{"compound": "Ba2CdTe3", "space_group": "Pnma, No. 62", "system": "neutral Cd vacancy (VCd), 48-atom cell, μi = μi(pure element)", "method": "MACE-MPA-0 (machine-learned potential)", "defect formation energy [eV]": 1.26}
{"compound": "Ir2PdSi2", "space_group": "P4/mbm, No. 127", "system": "(100) surface plane, 10.5 Å thick layer", "method": "HSE06", "work function [eV]": 5.04}
{"compound": "PdNi3", "space_group": "P4/mmm", "method": "MEAM (force field)", "volume [Å³ per atom]": 12.0}
{"compound": "Sr2Zn6Ga3", "space_group": "P-62m, No. 189", "system": "(10-10) surface plane, 13.3 Å thick layer", "method": "r²SCAN", "density of states within about 0.2 eV of the Fermi level [states/eV per atom]": 0.397}
{"compound": "LiCaBi", "space_group": "Pnma, No. 62", "system": "(100) surface plane, 11.5 Å thick layer", "method": "vdW-DF-C09", "remark": "doubtful: it includes the strain energy of another functional's geometry", "surface energy [J/m²]": 1.12}
{"compound": "Mn2IrCo2PtAl2", "space_group": "P-4m2, No. 115", "method": "r²SCAN", "density of states within about 0.4 eV of the Fermi level [states/eV per atom]": 0.379, "spin polarisation near the Fermi level [%]": 46.34, "largest spin moment on one atom [μB]": 3.419}
{"compound": "WN2", "space_group": "Fd-3m, No. 227", "system": "Nb dopant on a W site (NbW), 1 of 8 replaced", "method": "r2SCAN+D3(BJ)-ATM", "substitution energy [eV]": 0.42}
{"compound": "ScMnAsO", "space_group": "P4/nmm, No. 129", "system": "neutral Mn vacancy (VMn), 32 atoms per supercell", "method": "HISS", "largest spin moment on one atom [μB]": 4.372}
{"compound": "LiIrBi2O6", "space_group": "R3, No. 146", "system": "Si dopant on a Bi site (SiBi) (site 2 of 2), 1 of 6 replaced", "method": "r²SCAN", "substitution energy [eV]": -2.40}
{"compound": "Sc4TeSe", "space_group": "P21/m, No. 11", "system": "Bi dopant on a Sc site (BiSc) (11-fold site), 1 of 16 replaced", "method": "BEEF-vdW", "density of states within about 0.4 eV of the Fermi level [states/eV per atom]": 0.948}
{"compound": "Ge2Si", "space_group": "P21", "system": "(100) surface, 11.7 Å film, hydrogen-capped", "method": "HSE06", "distance between the film's outermost nuclei other than H [Å]": 10.77, "shortest distance between two atoms other than H [Å]": 2.345}
{"compound": "paramontroseite VO2", "system": "Zr dopant on a vanadium site (Zr(V)), 1 of 8 replaced", "method": "r²SCAN", "lattice constant a [Å]": 9.421, "lattice constant b [Å]": 2.938, "lattice constant c [Å]": 4.862, "mean distance from the doped site to its 6 nearest neighbours [Å]": 2.076, "change in volume per atom [%]": 6.304}